DFT results

[PBE] Mn3IrGe (P212121): computed E_CBM − E_VBM over the mesh k-points only (may exceed the true Eg, taken as 0 if below 0.1 eV) = 0.00 eV
[PBE+U] Co3Fe2O6 (Pnnm, #58): computed E_CBM − E_VBM over the mesh k-points only (may exceed the true Eg, taken as 0 if below 0.1 eV) = 1.09 eV
[r2SCAN] Li5Ag3MnO6 (Cc, #9): computed E_CBM − E_VBM over the mesh k-points only (may exceed the true Eg, taken as 0 if below 0.1 eV) = 0.52 eV
[PBE+U] Pt3V4O13 (R3m, #160): computed E_CBM − E_VBM over the mesh k-points only (may exceed the true Eg, taken as 0 if below 0.1 eV) = 0.00 eV
[PBE+U] Ca3GdAl8 (R3m, #160): computed E_CBM − E_VBM over the mesh k-points only (may exceed the true Eg, taken as 0 if below 0.1 eV) = 0.00 eV
[PBE] Mn2Ni2Au2Ge7 (C2/m, #12): computed E_CBM − E_VBM over the mesh k-points only (may exceed the true Eg, taken as 0 if below 0.1 eV) = 0.00 eV
[PBE+U] Li4Ag3VO6 (R3, #146): computed E_CBM − E_VBM over the mesh k-points only (may exceed the true Eg, taken as 0 if below 0.1 eV) = 0.83 eV
[PBE+U] Bi2Ti2V2O11 (P1, #1): computed E_CBM − E_VBM over the mesh k-points only (may exceed the true Eg, taken as 0 if below 0.1 eV) = 1.29 eV
[PBE] Sm2Co3C6 (Cmmm, #65) (remark: 4f levels left out): computed E_CBM − E_VBM over the mesh k-points only (may exceed the true Eg, taken as 0 if below 0.1 eV) = 0.00 eV
[PBE+U] Li3CrB2O6 (P21/c, #14): computed E_CBM − E_VBM over the mesh k-points only (may exceed the true Eg, taken as 0 if below 0.1 eV) = 3.40 eV
[PBE+U] Eu3Pd20As6 (Fm-3m, #225): computed E_CBM − E_VBM over the mesh k-points only (may exceed the true Eg, taken as 0 if below 0.1 eV) = 0.00 eV
[r2SCAN] ScAgCrO4 (Imma, #74): computed E_CBM − E_VBM over the mesh k-points only (may exceed the true Eg, taken as 0 if below 0.1 eV) = 0.00 eV
[r2SCAN] MgCo3Cr8O16 (P-4m2, #115): computed E_CBM − E_VBM over the mesh k-points only (may exceed the true Eg, taken as 0 if below 0.1 eV) = 1.63 eV
[PBE] Mn21Ge2C6 (Fm-3m, #225): computed E_CBM − E_VBM over the mesh k-points only (may exceed the true Eg, taken as 0 if below 0.1 eV) = 0.00 eV
[PBE+U] CuPtCrF6 (P-31c, #163): computed E_CBM − E_VBM over the mesh k-points only (may exceed the true Eg, taken as 0 if below 0.1 eV) = 0.15 eV
[r2SCAN] Sr3MnSb2O9 (P63/mmc, #194): computed E_CBM − E_VBM over the mesh k-points only (may exceed the true Eg, taken as 0 if below 0.1 eV) = 0.82 eV
[PBE+U] Na2CoMo2O8 (P-1): computed E_CBM − E_VBM over the mesh k-points only (may exceed the true Eg, taken as 0 if below 0.1 eV) = 2.63 eV
[r2SCAN] In2Al2V2O9 (Pbam, #55): computed E_CBM − E_VBM over the mesh k-points only (may exceed the true Eg, taken as 0 if below 0.1 eV) = 0.28 eV
[PBE+U] Li5FeNi4O10 (R-3m, #166): computed E_CBM − E_VBM over the mesh k-points only (may exceed the true Eg, taken as 0 if below 0.1 eV) = 0.00 eV
[PBE] Ca4Fe3C5 (C2/m, #12): computed E_CBM − E_VBM over the mesh k-points only (may exceed the true Eg, taken as 0 if below 0.1 eV) = 0.00 eV
[PBE+U] NaMgCoF6 (C2, #5): computed E_CBM − E_VBM over the mesh k-points only (may exceed the true Eg, taken as 0 if below 0.1 eV) = 1.99 eV
[PBE+U] RbCuFeO2 (C2/m, #12): computed E_CBM − E_VBM over the mesh k-points only (may exceed the true Eg, taken as 0 if below 0.1 eV) = 0.94 eV
[PBE] La5CoGe3 (P63/mcm, #193): computed E_CBM − E_VBM over the mesh k-points only (may exceed the true Eg, taken as 0 if below 0.1 eV) = 0.00 eV
[PBE+U] Tl2CoFeF7 (Imma, #74): computed E_CBM − E_VBM over the mesh k-points only (may exceed the true Eg, taken as 0 if below 0.1 eV) = 2.46 eV
[r2SCAN] Ruddlesden-Popper Sr2NdMn2O7 (remark: 4f levels left out): computed E_CBM − E_VBM over the mesh k-points only (may exceed the true Eg, taken as 0 if below 0.1 eV) = 0.00 eV
[PBE+U] LaMnF6 (P42/mcm, #132): computed E_CBM − E_VBM over the mesh k-points only (may exceed the true Eg, taken as 0 if below 0.1 eV) = 1.92 eV
[PBE+U] KV8O13 (P1, #1): computed E_CBM − E_VBM over the mesh k-points only (may exceed the true Eg, taken as 0 if below 0.1 eV) = 0.99 eV
[PBE+U] FeGe2V2O8 (P21/c, #14): computed E_CBM − E_VBM over the mesh k-points only (may exceed the true Eg, taken as 0 if below 0.1 eV) = 2.11 eV
[PBE] Pr2Fe6Sn3 (Amm2, #38) (remark: 4f levels left out): computed E_CBM − E_VBM over the mesh k-points only (may exceed the true Eg, taken as 0 if below 0.1 eV) = 0.00 eV
[PBE] Dy2MnZn2Ge6 (Cmcm, #63) (remark: 4f levels left out): computed E_CBM − E_VBM over the mesh k-points only (may exceed the true Eg, taken as 0 if below 0.1 eV) = 0.00 eV
[PBE] Tb5Ni2In4 (Pbam, #55) (remark: 4f levels left out): computed E_CBM − E_VBM over the mesh k-points only (may exceed the true Eg, taken as 0 if below 0.1 eV) = 0.00 eV
[PBE] YFe9Sn4 (I4/mcm): computed E_CBM − E_VBM over the mesh k-points only (may exceed the true Eg, taken as 0 if below 0.1 eV) = 0.00 eV